Calculated properties

Q: What does r2SCAN give for Nb12O29 (C2/m) (remark: the magnetic order is undecided)?
A: The net magnetic moment μ is 0.03 μB/atom.

Q: What does HSE06 give for rhombohedral H12O2KV3F24 (R-3, no. 148)?
A: The net magnetic moment μ is 0.00 μB/atom.

Task: estimate the r²SCAN+U result for NiPd2O3 (R-3m).
Answer: net magnetic moment μ 0.02 μB/atom

Task: estimate the r2SCAN result for tetragonal Dy2Eu3Si3 (I4/mcm, no. 140) (remark: 4f moments left out; the magnetic order is undecided).
Answer: net magnetic moment μ 1.23 μB/atom

Task: estimate the r2SCAN result for rhombohedral Al3Mn5Li2 (R-3m, no. 166) (remark: the magnetic order is undecided).
Answer: net magnetic moment μ 0.25 μB/atom

Task: estimate the r2SCAN result for monoclinic GaBiO3 (C2/c, no. 15).
Answer: net magnetic moment μ 0.00 μB/atom

Q: What does r²SCAN+rVV10 give for monoclinic Ta2MnMgSe6 (P21/m, no. 11)?
A: The net magnetic moment μ is 0.00 μB/atom.

Task: estimate the r²SCAN+rVV10 result for CsLaSn4S10 (P-1).
Answer: net magnetic moment μ 0.00 μB/atom

Task: estimate the r2SCAN result for tetragonal Fe3H (I4/mmm, no. 139).
Answer: net magnetic moment μ 1.96 μB/atom

Q: What does r2SCAN give for RuSi2O6 (P21)?
A: The net magnetic moment μ is 0.00 μB/atom.

Task: estimate the r2SCAN result for L21 GaVFe2.
Answer: net magnetic moment μ 0.00 μB/atom

Q: What does r²SCAN+rVV10 give for hexagonal GaZnPO (P63mc, no. 186)?
A: The net magnetic moment μ is 0.00 μB/atom.

Task: estimate the r2SCAN result for cubic Bi2O3 (I-43d, no. 220).
Answer: net magnetic moment μ 0.00 μB/atom

Q: What does r²SCAN+U give for trigonal OsTiScO6 (P312, no. 149)?
A: The net magnetic moment μ is 0.00 μB/atom.

Task: estimate the r2SCAN result for orthorhombic CdTe (Pbca, no. 61).
Answer: net magnetic moment μ 0.00 μB/atom

Task: estimate the r2SCAN result for hexagonal GaV2C (P63/mmc, no. 194).
Answer: net magnetic moment μ 0.00 μB/atom

Q: What does r2SCAN give for trigonal Sn8Ca (P-3m1, no. 164)?
A: The net magnetic moment μ is 0.00 μB/atom.

Task: estimate the r²SCANh result for monoclinic Al2CaS4 (Pc, no. 7).
Answer: net magnetic moment μ 0.00 μB/atom

Q: What does r²SCAN+rVV10 give for monoclinic Ge2Si3Se5 (C2/m, no. 12)?
A: The net magnetic moment μ is 0.00 μB/atom.

Q: What does r²SCAN+rVV10 give for monoclinic Zr2Y2O4NI3 (P21/m, no. 11)?
A: The net magnetic moment μ is 0.00 μB/atom.

Q: What does r2SCAN give for ZrNbSi2 (P-1)?
A: The net magnetic moment μ is 0.00 μB/atom.

Task: estimate the r²SCAN+rVV10 result for triclinic CrPt3CuS5 (P1, no. 1) (remark: the magnetic order is undecided).
Answer: net magnetic moment μ 0.00 μB/atom

Task: estimate the r²SCAN+rVV10 result for monoclinic Rh2OS2 (P21/m, no. 11).
Answer: net magnetic moment μ 0.00 μB/atom

Task: estimate the r2SCAN result for Ca3Ru2O7 (Cmc21) (remark: the magnetic order is undecided).
Answer: net magnetic moment μ 0.33 μB/atom